Computed values

| crystal | space group | system | method | remark | result |
|---|---|---|---|---|---|
| Nb2Ni | I4/mcm | - | MACE-MPA-0 (machine-learned potential) | - | modulus of rigidity (Hill average) 48.05 GPa; E_Hill 133.2 GPa; stiffness matrix element C11 264.5 GPa; stiffness matrix element C12 193.2 GPa; stiffness matrix element C13 144.7 GPa; stiffness matrix element C33 265.9 GPa |
| In2SbS | P4/mmm | - | r²SCAN | - | computed energy gap 0.00 eV |
| Y3Sc2InN6 | C2/m | - | HSE06 | - | computed energy gap 1.67 eV |
| Ta2VN3 | P-62c | - | PBEsol | - | resistivity ρ at 300 K 19.7 uOhm cm |
| Mg3Pd3Zn2 | Immm | - | PET-MAD-S 1.6 (machine-learned potential) | - | modulus of rigidity (Hill average) 35.39 GPa; E_Hill 93.76 GPa; Poisson's ratio νH in the Hill approximation 0.325; longitudinal sound velocity vl (polycrystalline) 4.399 km/s; transverse wave speed cT in a polycrystalline solid 2.241 km/s; Debye temperature derived from elastic moduli 300.5 K |
| ScCoFeGe2 | I-4m2 | - | PBEsol | - | incompressibility 151 GPa |
| B19 TiPt | Pmma | +4.5% uniaxial strain along [001], other dimensions held | MEAM (force field) | - | wavenumber of the lowest-lying optical phonon at the Brillouin zone centre (negative if imaginary) 95.17 cm^-1 |
| CsTlInNbTe4 | I222 | - | PBEsol | doubtful | average ε∞ 9.647; orientationally averaged refractive index in the long-wavelength limit 3.106 |
| Zr8Fe3Ni | P422 | - | MACE-MPA-0 (machine-learned potential) | - | transverse wave speed cT in a polycrystalline solid 1.723 km/s; Debye temperature derived from elastic moduli 219.4 K |
| CaZnOTe | P63mc | cell parameters taken from SrZnOTe | GW (G₀W₀@r2SCAN) | - | computed energy gap 2.81 eV |
| CuIn2SnBi | P3m1 | - | rVV10 | - | volume 27.4 A^3/atom |
| Zr4PtCu | Cmmm | - | HSE06 | - | computed energy gap 0.00 eV |
| NaHI2 | I4/mcm | - | r²SCAN | - | volume 29.9 A^3/atom |
| HgZn4SSe4 | R3m | +1% biaxial strain in the (10-10) plane | Stillinger-Weber (force field) | - | E_strain 1.541 meV/atom; ⟨σ∥⟩ (tension positive) 1.065 GPa |
| WMoSe4 | Cm | - | r2SCAN+D3(BJ) | without LO-TO splitting | top zone-centre optical mode 342 cm^-1 |
| Pb2CdSn3Se6 | C2/m | - | PBEsol | - | computed minimum direct energy gap 0.252 eV |
| Mg2InGa3O8 | R-3m | - | HSE06 | - | computed minimum direct energy gap 4.451 eV |
| ScRh2PtB | P4/mmm | - | MS2 | - | near-Fermi-level density of states (DOS, window half-width ≈ 0.2 eV) 0.054 states/eV per atom |
| chalcopyrite cadmium tin phosphide | I-42d | +4.5% [110]/[001] shear strain | r2SCAN+D3(BJ) | - | E_strain 6.897 meV/atom; shearing stress 1.952 GPa |
| Rb2I2BrCl3 | R3m | - | SG4 | - | incompressibility 8 GPa |
| MoSnS3Se | C2/m | on the lattice of ZrSnS3Se | r²SCAN | - | computed energy gap 0.00 eV |
| HfTi2AlB | P4/mmm | - | HSE06 | without LO-TO splitting | top zone-centre optical mode 717 cm^-1 |
| MgCd2Zn2O5 | Imm2 | - | HSE06 | - | computed minimum direct energy gap 1.805 eV |
| MgZnO2 | I41/amd | - | r²SCAN | - | volume 9.5 A^3/atom |
| SiF4 | I-43m | at 2 GPa | LDA | without LO-TO splitting | top zone-centre optical mode 940 cm^-1 |
| Mg3Y2La | P4/mmm | on the lattice of Mg3Y2Sc | MACE-MPA-0 (machine-learned potential) | without LO-TO splitting | top zone-centre optical mode 235 cm^-1 |
| BaCuSnSb | Cmcm | - | r²SCAN | - | volume 27.5 A^3/atom |
| CuAu2NiIn | P3m1 | cell parameters taken from CuAu2AgIn | PBEsol | without LO-TO splitting | top zone-centre optical mode 189 cm^-1 |
| Ir2CuTa | Fm-3m | - | r2SCAN+D3(BJ) | - | formation energy from the elements -0.45 eV/atom |
| Cu3Au-type VPt3 | - | -1.5% uniaxial deformation along [001] | MEAM (force field) | - | E_strain 1.624 meV/atom; uniaxial stress σ (positive in tension) -2.589 GPa |
| CaAl2P2 | R-3m | - | HSE06 | - | me* 0.34 m0 |
| FeAuF6 | R-3 | +1.6% biaxial strain in the (10-10) plane | HSE06 | - | wavenumber of the lowest-lying optical phonon at the Brillouin zone centre (negative if imaginary) 75.79 cm^-1 |